According to PBEsol, Pt at the Σ13 (431)[-111] symmetric tilt grain boundary in bcc Mo (one solute atom per 1.01 nm²) (remark: the same calculation in r2SCAN missed its lab check) has a segregation energy at the most stable site, relative to a substitutional site in bulk Mo (negative = favorable segregation) of -0.96 eV.